Calculated properties

Compound & Space group & Case & Theory & Remark & Result \\
\hline
ordered CdTe$_{0.25}$Se$_{0.75}$ & P$\bar{4}$3m & hole transport & r²SCAN+SOC & The undoped crystal's own electrons and holes change the coefficient by 10 μV/K or more up to 10¹⁸ per cm³ at 900 K, and the second set's often at heavier doping and lower temperature too. Those values hang on the gap, and on giving electrons and holes the same relaxation time. r2SCAN usually makes a gap too narrow. HSE06 gives these bands a gap of 1.21 eV & peak τ-scaled power factor σS²/τ at 600 K under the constraint abs(S) ≥ 100 μV K⁻¹ 20 ×10¹⁰ W/(m K² s) \\
ZnTa2O6 & Pbcn & electrons & HSE06+SOC & - & thermopower S with 1e+18 carriers/cm³ at 900 K -745 uV/K; thermopower S with 1e+19 carriers/cm³ at 900 K -547 uV/K; thermopower S with 1e+20 carriers/cm³ at 900 K -350 uV/K; thermopower S with 1e+21 carriers/cm³ at 900 K -164 uV/K \\
Nb2O5 & C2 & - & DFT (r2SCAN) & - & Raman shift Δν̃ of the most intense peak 407 cm-1; integrated intensity of the strongest Raman line as a percentage of the total 22; Raman scattering efficiency S of the strongest mode 420 ×10⁻⁹ per cm per sr; spectrally integrated Raman efficiency (all bands) 1900 ×10⁻⁹ per cm per sr; ⟨ε$_∞$⟩ 6.25 \\
LaCu$_3$S$_3$ & P$\bar{3}$1m & - & DFT (r2SCAN) & - & per-axis rms displacement of La atoms from equilibrium at 298 K 0.084 Å; per-axis rms displacement of Cu atoms from equilibrium at 298 K 0.123 Å; per-axis rms displacement of S atoms from equilibrium at 298 K 0.091 Å \\
Sr$_3$Fe$_2$PdO$_9$ & P$\bar{3}$m1 & - & r²SCAN+U & - & magnetic moment 0.56 μB/atom \\
lanthanum diphosphide (LaP$_2$) & Cc & - & DFT (r2SCAN) & signs depend on the cell's orientation & piezoelectric stress constant (e$_{31}$) -0.08 C m⁻²; piezoelectric stress constant (e$_{32}$) 0.11 C m⁻²; piezoelectric stress constant (e$_{33}$) -0.08 C m⁻²; piezoelectric stress constant (e$_{35}$) -0.09 C m⁻² \\
ABBF (NH$_4$Be$_2$(BO$_3$)F$_2$) & R3 & hole transport & HSE06+SOC & - & thermopower S with 1e+18 carriers/cm³ at 600 K 788 uV/K; thermopower S with 1e+19 carriers/cm³ at 600 K 590 uV/K; thermopower S with 1e+20 carriers/cm³ at 600 K 392 uV/K; thermopower S with 1e+21 carriers/cm³ at 600 K 196 uV/K \\
Pd2SmGe2 & I4/mmm, tetragonal & - & DFT (r2SCAN) & - & per-axis rms displacement of Sm atoms from equilibrium at 298 K 0.087 Å; per-axis rms displacement of Pd atoms from equilibrium at 298 K 0.099 Å; per-axis rms displacement of Ge atoms from equilibrium at 298 K 0.091 Å \\